Relaxed structures from a DFT study of MoH2Cp2 adsorbed on Si-terminated tetragonal MoSi2(112) precovered with 19.4 Mo per nm²

They can include metastable forms and reference structures, such as a clean host or a free molecule. Learned potentials proposed many of the starting structures, and made any amorphous part.

A slab (C10H12Mo65Si80), relaxed in rev-vdW-DF2 with the first 64 atoms held:
167
Lattice="12.8556 0 0 -0.0108 12.8556 0 0 0 30" pbc="T T F"
Si 0.033 0.033 6
Si 6.461 0.033 6
Si 3.244 3.247 6
Si 9.672 3.247 6
Si 0.028 6.461 6
Si 6.456 6.461 6
Si 3.239 9.675 6
Si 9.667 9.675 6
Si 4.03 0.817 6.673
Si 10.458 0.817 6.673
Si 0.814 4.031 6.673
Si 7.242 4.031 6.673
Si 4.025 7.245 6.673
Si 10.453 7.245 6.673
Si 0.808 10.459 6.673
Si 7.236 10.459 6.673
Mo 1.63 1.631 7.321
Mo 8.058 1.631 7.321
Mo 4.841 4.845 7.321
Mo 11.269 4.845 7.321
Mo 1.624 8.059 7.321
Mo 8.052 8.059 7.321
Mo 4.836 11.273 7.321
Mo 11.263 11.273 7.321
Si 5.657 2.445 7.968
Si 12.085 2.445 7.968
Si 2.44 5.659 7.968
Si 8.868 5.659 7.968
Si 5.652 8.873 7.968
Si 12.079 8.873 7.968
Si 2.435 12.087 7.968
Si 8.863 12.087 7.968
Si 0.015 0.015 8.641
Si 6.443 0.015 8.641
Si 3.226 3.229 8.641
Si 9.654 3.229 8.641
Si 0.01 6.443 8.641
Si 6.438 6.443 8.641
Si 3.221 9.657 8.641
Si 9.649 9.657 8.641
Mo 4.042 0.829 9.289
Mo 10.47 0.829 9.289
Mo 0.826 4.043 9.289
Mo 7.253 4.043 9.289
Mo 4.037 7.257 9.289
Mo 10.465 7.257 9.289
Mo 0.82 10.471 9.289
Mo 7.248 10.471 9.289
Si 1.642 1.643 9.937
Si 8.069 1.643 9.937
Si 4.853 4.857 9.937
Si 11.281 4.857 9.937
Si 1.636 8.071 9.937
Si 8.064 8.071 9.937
Si 4.847 11.285 9.937
Si 11.275 11.285 9.937
Si 5.639 2.427 10.609
Si 12.066 2.427 10.609
Si 2.422 5.641 10.609
Si 8.85 5.641 10.609
Si 5.633 8.855 10.609
Si 12.061 8.855 10.609
Si 2.417 12.069 10.609
Si 8.845 12.069 10.609
Mo 6.445 6.452 11.246
Mo 0.028 0.03 11.27
Mo 6.453 0.023 11.275
Mo 3.231 3.241 11.285
Mo 9.659 3.234 11.264
Mo 0.021 6.451 11.264
Mo 3.224 9.664 11.276
Mo 9.666 9.669 11.264
Si 4.064 0.826 11.938
Si 10.46 0.836 11.929
Si 0.834 4.047 11.918
Si 7.252 4.043 11.93
Si 4.029 7.271 11.908
Si 10.468 7.268 11.903
Si 0.822 10.48 11.921
Si 7.271 10.476 11.945
Si 4.829 4.843 12.527
Si 11.257 4.822 12.516
Si 8.055 8.049 12.528
Si 1.631 1.614 12.561
Si 8.029 1.631 12.574
Si 1.597 8.059 12.598
Si 4.846 11.234 12.577
Si 11.251 11.285 12.558
Mo 5.639 2.44 13.23
Mo 12.054 2.43 13.224
Mo 8.837 5.634 13.229
Mo 5.651 8.849 13.186
Mo 12.06 8.858 13.205
Mo 2.434 12.073 13.229
Mo 8.855 12.067 13.238
Mo 2.404 5.654 13.264
Si 6.471 6.429 13.843
Si 0.005 0.076 13.918
Si 3.298 3.216 13.935
Si 9.598 3.255 13.93
Si 12.846 6.464 13.909
Si 6.477 12.792 13.933
Si 3.143 9.707 13.991
Si 9.662 9.665 13.96
Si 0.732 3.993 14.507
Si 10.506 7.112 14.505
Si 3.756 7.386 14.53
Si 4.052 0.765 14.631
Si 0.732 10.553 14.643
Si 10.397 0.902 14.673
Si 7.139 4.114 14.78
Si 7.299 10.315 14.751
Mo 1.667 1.566 15.143
Mo 7.877 1.637 15.138
Mo 11.234 4.773 15.063
Mo 4.753 5.011 15.068
Mo 8.189 7.908 15.112
Mo 11.158 11.395 15.123
Mo 1.41 8.155 15.232
Mo 4.912 11.031 15.158
Mo 5.783 8.092 15.837
Mo 11.636 8.998 15.973
Mo 5.311 2.617 16.097
Mo 8.566 12.153 16.117
Mo 12.236 2.401 16.215
Mo 8.888 5.43 16.247
Mo 2.649 11.901 16.162
Mo 2.478 4.045 16.294
Mo 0.509 5.833 16.43
Mo 5.722 0.063 16.573
Mo 9.79 2.712 16.626
Mo 0.248 12.519 16.603
Mo 3.422 6.359 16.82
Mo 9.171 9.806 16.794
Mo 3.571 9.099 16.863
Mo 10.693 7.025 17.044
Mo 6.311 5.495 17.115
Mo 1.049 9.947 17.101
Mo 10.811 0.264 17.178
Mo 3.343 1.267 17.173
Mo 7.435 3.285 17.331
Mo 6.56 10.048 17.345
Mo 11.492 4.521 17.58
Mo 7.99 7.67 17.652
H 5.916 11.713 18.101
H 2.649 10.072 18.274
Mo 4.07 11.361 18.471
C 3.934 7.78 18.637
C 4.785 6.53 18.674
C 4.857 8.989 18.837
C 6.22 6.958 18.935
C 6.282 8.472 19.014
H 3.054 1.637 19.211
H 3.063 7.776 19.306
C 3.426 0.587 19.433
H 4.421 5.752 19.361
H 4.533 9.542 19.74
H 5.631 0.914 19.764
H 6.698 6.443 19.784
H 1.474 12.355 19.753
C 4.751 0.298 19.935
H 6.766 8.856 19.927
C 2.548 12.4 19.92
C 3.335 11.466 20.65
C 4.693 11.936 20.655
H 5.54 11.451 21.135
H 2.959 10.581 21.159

A slab (C10H12Mo65Si80), relaxed in rev-vdW-DF2 with the first 64 atoms held:
167
Lattice="12.8556 0 0 -0.0108 12.8556 0 0 0 30" pbc="T T F"
Si 0.033 0.033 6
Si 6.461 0.033 6
Si 3.244 3.247 6
Si 9.672 3.247 6
Si 0.028 6.461 6
Si 6.456 6.461 6
Si 3.239 9.675 6
Si 9.667 9.675 6
Si 4.03 0.817 6.673
Si 10.458 0.817 6.673
Si 0.814 4.031 6.673
Si 7.242 4.031 6.673
Si 4.025 7.245 6.673
Si 10.453 7.245 6.673
Si 0.808 10.459 6.673
Si 7.236 10.459 6.673
Mo 1.63 1.631 7.321
Mo 8.058 1.631 7.321
Mo 4.841 4.845 7.321
Mo 11.269 4.845 7.321
Mo 1.624 8.059 7.321
Mo 8.052 8.059 7.321
Mo 4.836 11.273 7.321
Mo 11.263 11.273 7.321
Si 5.657 2.445 7.968
Si 12.085 2.445 7.968
Si 2.44 5.659 7.968
Si 8.868 5.659 7.968
Si 5.652 8.873 7.968
Si 12.079 8.873 7.968
Si 2.435 12.087 7.968
Si 8.863 12.087 7.968
Si 0.015 0.015 8.641
Si 6.443 0.015 8.641
Si 3.226 3.229 8.641
Si 9.654 3.229 8.641
Si 0.01 6.443 8.641
Si 6.438 6.443 8.641
Si 3.221 9.657 8.641
Si 9.649 9.657 8.641
Mo 4.042 0.829 9.289
Mo 10.47 0.829 9.289
Mo 0.826 4.043 9.289
Mo 7.253 4.043 9.289
Mo 4.037 7.257 9.289
Mo 10.465 7.257 9.289
Mo 0.82 10.471 9.289
Mo 7.248 10.471 9.289
Si 1.642 1.643 9.937
Si 8.069 1.643 9.937
Si 4.853 4.857 9.937
Si 11.281 4.857 9.937
Si 1.636 8.071 9.937
Si 8.064 8.071 9.937
Si 4.847 11.285 9.937
Si 11.275 11.285 9.937
Si 5.639 2.427 10.609
Si 12.066 2.427 10.609
Si 2.422 5.641 10.609
Si 8.85 5.641 10.609
Si 5.633 8.855 10.609
Si 12.061 8.855 10.609
Si 2.417 12.069 10.609
Si 8.845 12.069 10.609
Mo 0.023 0.023 11.263
Mo 6.452 0.024 11.274
Mo 3.236 3.238 11.262
Mo 9.663 3.24 11.264
Mo 0.02 6.452 11.264
Mo 6.443 6.453 11.26
Mo 3.233 9.667 11.277
Mo 9.659 9.662 11.26
Si 4.063 0.828 11.944
Si 10.465 0.846 11.934
Si 0.84 4.038 11.931
Si 7.248 4.057 11.934
Si 4.038 7.271 11.935
Si 10.476 7.254 11.928
Si 0.824 10.482 11.931
Si 7.259 10.473 11.937
Si 1.637 1.608 12.543
Si 4.816 4.846 12.544
Si 11.271 4.821 12.547
Si 8.05 8.037 12.536
Si 1.608 8.057 12.549
Si 11.237 11.275 12.546
Si 8.034 1.637 12.555
Si 4.845 11.255 12.581
Mo 5.627 2.439 13.234
Mo 12.085 2.413 13.232
Mo 2.412 5.645 13.223
Mo 8.856 5.636 13.211
Mo 5.643 8.854 13.233
Mo 12.053 8.866 13.231
Mo 2.433 12.059 13.217
Mo 8.843 12.085 13.211
Si 12.824 0.035 13.913
Si 3.258 3.197 13.932
Si 9.621 3.274 13.916
Si 0.038 6.407 13.913
Si 6.408 6.466 13.905
Si 9.665 9.619 13.902
Si 3.216 9.7 13.949
Si 6.463 12.824 13.966
Si 0.726 10.476 14.638
Si 4.122 0.71 14.737
Si 10.395 0.842 14.663
Si 0.875 3.958 14.656
Si 7.164 4.126 14.68
Si 10.522 7.147 14.673
Si 3.938 7.33 14.685
Si 7.304 10.368 14.674
Mo 1.663 1.467 15.092
Mo 7.893 1.707 15.095
Mo 11.338 4.688 15.107
Mo 4.679 4.94 15.102
Mo 8.13 7.88 15.089
Mo 1.463 8.09 15.112
Mo 11.093 11.303 15.11
Mo 4.934 11.135 15.179
Mo 12.27 2.208 16.11
Mo 5.365 2.671 16.071
Mo 9.048 5.376 16.108
Mo 2.209 5.785 16.097
Mo 5.841 8.584 16.115
Mo 11.818 9.011 16.116
Mo 2.564 11.829 16.059
Mo 8.602 12.252 16.143
Mo 9.786 2.555 16.593
Mo 2.585 3.344 16.623
Mo 12.277 6.653 16.64
Mo 3.46 9.09 16.644
Mo 9.036 9.83 16.627
Mo 0.177 12.221 16.564
Mo 6.684 5.862 16.685
Mo 6.055 0.366 16.886
Mo 1.146 9.731 17.237
Mo 10.746 0.221 17.34
Mo 3.441 0.931 17.315
Mo 7.412 3.339 17.317
Mo 0.187 4.339 17.258
Mo 4.344 6.553 17.257
Mo 9.752 7.549 17.254
Mo 6.526 10.698 17.333
H 8.828 12.149 18.097
Mo 8.494 0.988 18.82
H 7.318 2.382 18.938
C 5.005 0.755 19.084
C 6.191 12.742 19.085
C 5.686 11.361 19.336
H 11.516 0.255 19.35
H 5.089 1.799 19.39
H 10.883 2.906 19.396
C 3.837 12.774 19.382
C 4.283 11.441 19.513
C 10.532 0.69 19.694
H 3.643 10.589 19.747
H 6.994 0.206 19.829
H 2.882 0.276 19.761
C 10.278 2.113 19.828
H 6.293 10.562 19.796
C 9.56 12.85 20.531
C 9.172 2.274 20.7
H 9.529 11.778 20.709
H 8.707 3.221 20.959
C 8.736 0.991 21.13
H 7.912 0.806 21.816

A slab (C10H12Mo65Si80), relaxed in rev-vdW-DF2 with the first 64 atoms held:
167
Lattice="12.8556 0 0 -0.0108 12.8556 0 0 0 30" pbc="T T F"
Si 0.033 0.033 6
Si 6.461 0.033 6
Si 3.244 3.247 6
Si 9.672 3.247 6
Si 0.028 6.461 6
Si 6.456 6.461 6
Si 3.239 9.675 6
Si 9.667 9.675 6
Si 4.03 0.817 6.673
Si 10.458 0.817 6.673
Si 0.814 4.031 6.673
Si 7.242 4.031 6.673
Si 4.025 7.245 6.673
Si 10.453 7.245 6.673
Si 0.808 10.459 6.673
Si 7.236 10.459 6.673
Mo 1.63 1.631 7.321
Mo 8.058 1.631 7.321
Mo 4.841 4.845 7.321
Mo 11.269 4.845 7.321
Mo 1.624 8.059 7.321
Mo 8.052 8.059 7.321
Mo 4.836 11.273 7.321
Mo 11.263 11.273 7.321
Si 5.657 2.445 7.968
Si 12.085 2.445 7.968
Si 2.44 5.659 7.968
Si 8.868 5.659 7.968
Si 5.652 8.873 7.968
Si 12.079 8.873 7.968
Si 2.435 12.087 7.968
Si 8.863 12.087 7.968
Si 0.015 0.015 8.641
Si 6.443 0.015 8.641
Si 3.226 3.229 8.641
Si 9.654 3.229 8.641
Si 0.01 6.443 8.641
Si 6.438 6.443 8.641
Si 3.221 9.657 8.641
Si 9.649 9.657 8.641
Mo 4.042 0.829 9.289
Mo 10.47 0.829 9.289
Mo 0.826 4.043 9.289
Mo 7.253 4.043 9.289
Mo 4.037 7.257 9.289
Mo 10.465 7.257 9.289
Mo 0.82 10.471 9.289
Mo 7.248 10.471 9.289
Si 1.642 1.643 9.937
Si 8.069 1.643 9.937
Si 4.853 4.857 9.937
Si 11.281 4.857 9.937
Si 1.636 8.071 9.937
Si 8.064 8.071 9.937
Si 4.847 11.285 9.937
Si 11.275 11.285 9.937
Si 5.639 2.427 10.609
Si 12.066 2.427 10.609
Si 2.422 5.641 10.609
Si 8.85 5.641 10.609
Si 5.633 8.855 10.609
Si 12.061 8.855 10.609
Si 2.417 12.069 10.609
Si 8.845 12.069 10.609
Mo 0.029 0.026 11.276
Mo 6.452 0.018 11.265
Mo 3.234 3.237 11.271
Mo 9.662 3.237 11.261
Mo 0.019 6.451 11.262
Mo 6.444 6.453 11.264
Mo 3.227 9.667 11.261
Mo 9.659 9.665 11.265
Si 4.054 0.831 11.942
Si 10.475 0.843 11.932
Si 0.845 4.042 11.943
Si 7.246 4.059 11.933
Si 4.03 7.271 11.934
Si 10.479 7.252 11.93
Si 0.824 10.488 11.937
Si 7.259 10.465 11.927
Si 8.031 1.634 12.543
Si 11.274 4.821 12.538
Si 8.054 8.034 12.544
Si 1.598 8.06 12.54
Si 4.833 11.246 12.545
Si 11.247 11.275 12.546
Si 1.642 1.615 12.582
Si 4.817 4.848 12.556
Mo 5.635 2.448 13.21
Mo 12.081 2.417 13.226
Mo 8.865 5.628 13.227
Mo 2.411 5.654 13.232
Mo 5.643 8.847 13.209
Mo 12.051 8.863 13.219
Mo 2.434 12.066 13.245
Mo 8.839 12.081 13.226
Si 0.014 0.064 13.95
Si 9.603 3.249 13.909
Si 0.041 6.408 13.925
Si 6.394 6.482 13.914
Si 9.677 9.621 13.912
Si 3.19 9.681 13.908
Si 6.448 12.82 13.899
Si 3.249 3.191 13.954
Si 10.383 0.842 14.639
Si 10.515 7.172 14.649
Si 4.107 0.702 14.697
Si 0.911 3.95 14.744
Si 7.173 4.048 14.662
Si 3.945 7.335 14.67
Si 7.295 10.352 14.669
Si 0.726 10.549 14.687
Mo 7.879 1.651 15.101
Mo 11.298 4.686 15.08
Mo 4.655 4.923 15.108
Mo 8.121 7.886 15.105
Mo 1.452 8.154 15.091
Mo 4.909 11.079 15.109
Mo 11.101 11.314 15.104
Mo 1.734 1.502 15.173
Mo 12.217 2.224 16.077
Mo 5.341 2.603 16.129
Mo 9.047 5.419 16.103
Mo 2.167 5.911 16.103
Mo 5.829 8.569 16.11
Mo 11.832 9.02 16.091
Mo 8.584 12.227 16.102
Mo 2.623 11.808 16.153
Mo 9.786 2.579 16.553
Mo 6.566 5.75 16.586
Mo 12.216 6.599 16.622
Mo 9.051 9.859 16.628
Mo 0.242 12.313 16.635
Mo 5.809 0.218 16.675
Mo 3.479 9.017 16.674
Mo 2.722 3.578 16.889
Mo 10.79 0.111 17.214
Mo 1.131 9.742 17.24
Mo 6.56 10.728 17.243
Mo 7.423 3.393 17.346
Mo 0.149 4.223 17.325
Mo 9.812 7.538 17.265
Mo 3.285 1.047 17.409
Mo 4.215 6.491 17.395
H 4.912 0.3 18.275
Mo 5.178 4.155 18.734
C 2.887 3.181 19.097
C 1.685 4.046 19.066
H 4.151 5.634 19.051
H 8.314 4.773 19.32
C 2.378 1.803 19.372
H 7.698 2.1 19.375
C 0.529 3.218 19.397
H 1.779 5.094 19.36
C 0.976 1.889 19.557
C 7.04 2.93 19.679
C 7.385 4.333 19.695
H 0.339 1.043 19.819
H 3.623 3.589 19.844
H 12.425 3.587 19.78
H 2.974 1.021 19.872
C 5.831 2.783 20.441
C 6.399 5.029 20.466
H 5.337 1.835 20.64
H 6.409 6.094 20.679
C 5.481 4.063 20.988
H 4.679 4.267 21.694
